Computed values

crystal & symmetry & method & remark & computed energy band gap [eV] \\
\hline
Sr$_{3}$Sm$_{2}$UN$_{6}$ & C2/m & r²SCAN & 4f levels left out & 1.5 \\